Calculated properties

Calculations on chalcopyrite-ordered GaSb0.5As0.5 with DFT (r2SCAN) yield a density of 5.44 g/cc, an energy relative to competing phases of 17 meV atom⁻¹ and a cohesive energy of 3.10 eV/atom.